Computed values

Ba3Cu2O6 (I4/mmm, no. 139)
functional: DFT-r2SCAN
degree of elongation of the equilibrium particle shape: 1
flatness of the crystal's equilibrium form: 1.56
percentage of total facet area from the dominant form in the equilibrium morphology: 40 %
area-averaged γ of the equilibrium crystal shape (ECS): 0.58 J/m^2
E_f of a 5 nm nanoparticle: -1.810 eV per atom
sphericity of the Wulff shape: 0.89

RbMg6(BF4)F12 (P21/m, no. 11)
functional: DFT-r2SCAN
degree of elongation of the equilibrium particle shape: 1.59
flatness of the crystal's equilibrium form: 3.79
percentage of total facet area from the dominant form in the equilibrium morphology: 71 %
area-averaged γ of the equilibrium crystal shape (ECS): 0.27 J/m^2
E_f of a 5 nm nanoparticle: -3.608 eV per atom

Y6ZnS4 (Cmcm, no. 63)
functional: DFT-r2SCAN
degree of elongation of the equilibrium particle shape: 1.14
flatness of the crystal's equilibrium form: 1.07
percentage of total facet area from the dominant form in the equilibrium morphology: 50 %
area-averaged γ of the equilibrium crystal shape (ECS): 0.95 J/m^2
E_f of a 5 nm nanoparticle: -1.569 eV per atom
sphericity of the Wulff shape: 0.88

Ca2GdO3 (P-3m1, no. 164)
functional: DFT-r2SCAN
degree of elongation of the equilibrium particle shape: 1
flatness of the crystal's equilibrium form: 1.04
area-averaged γ of the equilibrium crystal shape (ECS): 0.81 J/m^2
E_f of a 5 nm nanoparticle: -3.009 eV per atom
sphericity of the Wulff shape: 0.87

Ba5Sc2Nb14O23F2 (I4/mmm, no. 139)
functional: DFT-r2SCAN
degree of elongation of the equilibrium particle shape: 1
flatness of the crystal's equilibrium form: 2.15
percentage of total facet area from the dominant form in the equilibrium morphology: 51 %
area-averaged γ of the equilibrium crystal shape (ECS): 0.96 J/m^2
E_f of a 5 nm nanoparticle: -2.658 eV per atom
sphericity of the Wulff shape: 0.76

CsCu6O8 (P4/m, no. 83)
functional: DFT-r2SCAN
degree of elongation of the equilibrium particle shape: 2.95
flatness of the crystal's equilibrium form: 1
percentage of total facet area from the dominant form in the equilibrium morphology: 84 %
area-averaged γ of the equilibrium crystal shape (ECS): 0.41 J/m^2
E_f of a 5 nm nanoparticle: -0.721 eV per atom
sphericity of the Wulff shape: 0.74

Y7Th2C3N3F6 (P3m1, no. 156)
functional: DFT-r2SCAN
degree of elongation of the equilibrium particle shape: 1
flatness of the crystal's equilibrium form: 3.54
percentage of total facet area from the dominant form in the equilibrium morphology: 64 %
area-averaged γ of the equilibrium crystal shape (ECS): 0.64 J/m^2
E_f of a 5 nm nanoparticle: -2.319 eV per atom
sphericity of the Wulff shape: 0.67

hcp zinc
functional: r²SCAN+rVV10
degree of elongation of the equilibrium particle shape: 1
flatness of the crystal's equilibrium form: 1.55
percentage of total facet area from the dominant form in the equilibrium morphology: 36 %
area-averaged γ of the equilibrium crystal shape (ECS): 0.86 J/m^2
E_f of a 5 nm nanoparticle: 0.101 eV per atom
sphericity of the Wulff shape: 0.90
measured: mean surface energy = 0.83 J/m² (solid at melting point)

MnReO5 (P21/c, no. 14)
functional: DFT-r2SCAN
degree of elongation of the equilibrium particle shape: 1.11
flatness of the crystal's equilibrium form: 2.29
percentage of total facet area from the dominant form in the equilibrium morphology: 56 %
area-averaged γ of the equilibrium crystal shape (ECS): 0.36 J/m^2
E_f of a 5 nm nanoparticle: -1.768 eV per atom
sphericity of the Wulff shape: 0.75

nine-layer rhombohedral barium ruthenate
functional: DFT-r2SCAN
degree of elongation of the equilibrium particle shape: 1.28
flatness of the crystal's equilibrium form: 1
percentage of total facet area from the dominant form in the equilibrium morphology: 50 %
area-averaged γ of the equilibrium crystal shape (ECS): 0.94 J/m^2
E_f of a 5 nm nanoparticle: -1.937 eV per atom
sphericity of the Wulff shape: 0.91

TaW2MoTcO15 (P-1)
functional: DFT-r2SCAN
degree of elongation of the equilibrium particle shape: 1.19
percentage of total facet area from the dominant form in the equilibrium morphology: 85 %

KZr30Ge6Si2N10Te4 (Amm2, no. 38)
functional: DFT-r2SCAN
degree of elongation of the equilibrium particle shape: 1.05
flatness of the crystal's equilibrium form: 13.80
percentage of total facet area from the dominant form in the equilibrium morphology: 89 %
area-averaged γ of the equilibrium crystal shape (ECS): 0.30 J/m^2
sphericity of the Wulff shape: 0.36

Ag2CuSbSe4 (I-42m, no. 121)
functional: r²SCAN+rVV10
degree of elongation of the equilibrium particle shape: 1.04
flatness of the crystal's equilibrium form: 1
percentage of total facet area from the dominant form in the equilibrium morphology: 36 %
area-averaged γ of the equilibrium crystal shape (ECS): 0.39 J/m^2
E_f of a 5 nm nanoparticle: -0.056 eV per atom
sphericity of the Wulff shape: 0.96

TlCaAl3Si5O16 (P-1)
functional: r²SCAN+rVV10
degree of elongation of the equilibrium particle shape: 1.15
flatness of the crystal's equilibrium form: 1.14
percentage of total facet area from the dominant form in the equilibrium morphology: 21 %
area-averaged γ of the equilibrium crystal shape (ECS): 1.23 J/m^2
E_f of a 5 nm nanoparticle: -2.927 eV per atom
sphericity of the Wulff shape: 0.91

RbCuSe (Cmcm, no. 63)
functional: r²SCAN+rVV10
degree of elongation of the equilibrium particle shape: 1.6
flatness of the crystal's equilibrium form: 1.89
percentage of total facet area from the dominant form in the equilibrium morphology: 45 %
area-averaged γ of the equilibrium crystal shape (ECS): 0.29 J/m^2
E_f of a 5 nm nanoparticle: -0.706 eV per atom
sphericity of the Wulff shape: 0.78

IrWO6 (P21/c, no. 14)
functional: DFT-r2SCAN
degree of elongation of the equilibrium particle shape: 1
flatness of the crystal's equilibrium form: 1.33
percentage of total facet area from the dominant form in the equilibrium morphology: 44 %
area-averaged γ of the equilibrium crystal shape (ECS): 0.71 J/m^2
E_f of a 5 nm nanoparticle: -1.325 eV per atom
sphericity of the Wulff shape: 0.87